Simulation summary

| crystal | symmetry | case | functional | work function Φ [eV] |
|---|---|---|---|---|
| CmPt2 | Fd-3m | (111) surface, ending in half a plane of Cm over Pt | DFT-r2SCAN | 3.6 |
| YbTl(111) slab | No. 221 | top layer Yb, then Tl | DFT-r2SCAN | 2.6 |
| TbRh2Si2(001) slab | No. 139 | top layer half a plane of Tb, then Si | DFT-r2SCAN | 2.8 |
| C15 YIr2(111) slab | No. 227 | top layer Ir, then Y | DFT-r2SCAN | 3.4 |